First-principles data

With LDA, we obtain for TiN (titanium nitride) (space group P-6m2) (in the unit cell of MoN) a min. optical phonon freq. at Γ (imag. as negative) of 436.1 cm-1.
With HSE06, we obtain for CoAuBi3 (space group P21/m) (+2% biaxial strain in the (001) plane) a min. optical phonon freq. at Γ (imag. as negative) of 27.80 cm-1.
With MACE-MPA-0 (machine-learned potential), we obtain for MoSiC2 (space group Pmn2_1) a min. optical phonon freq. at Γ (imag. as negative) of 111.3 cm-1.
With rVV10, we obtain for SnMo2S5Se (space group Cm) (-3% biaxial strain in the (001) plane) a min. optical phonon freq. at Γ (imag. as negative) of 73.99 cm-1.
With PBEsol, we obtain for Ag2CuSi (space group P4/mmm) a min. optical phonon freq. at Γ (imag. as negative) of 86.06 cm-1.
Calculations on Ag2SiS3 (space group Cc) (at 8 GPa) with PBEsol yield a min. optical phonon freq. at Γ (imag. as negative) of 38.90 cm-1, an average high-frequency dielectric constant of 8.896 and a long-wavelength refractive index n∞ averaged over polarisation directions of 2.983.
With GFN1-xTB (tight binding), we obtain for ramsdellite titanium dioxide (space group Pnma) a min. optical phonon freq. at Γ (imag. as negative) of 69.81 cm-1.
With PBEsol, we obtain for BaTiN2 (space group P4/nmm) a min. optical phonon freq. at Γ (imag. as negative) of 81.75 cm-1.
With PET-OMAD-S (machine-learned potential), we obtain for CuGeAs2 (space group I-42d) a min. optical phonon freq. at Γ (imag. as negative) of 61.83 cm-1.
Calculations on stannite copper zinc germanium sulfide (uniaxial strain ∥ [001]: +2.4%) with HISS yield a min. optical phonon freq. at Γ (imag. as negative) of 86.77 cm-1.
With r2SCAN, we obtain for Sr2Sc2O5 (space group C2/m) (at 5 GPa) a min. optical phonon freq. at Γ (imag. as negative) of 123.3 cm-1, an average high-frequency dielectric constant of 3.952 and a long-wavelength refractive index n∞ averaged over polarisation directions of 1.988.
With MACE-MPA-0 (machine-learned potential), we obtain for Hg3ZnSe4 (space group R3m) a min. optical phonon freq. at Γ (imag. as negative) of 18.73 cm-1.